{"compound": "Bi3SbSe6", "system": "atomically thin sheet", "method": "PW91", "computed electronic band gap [eV]": 0.73}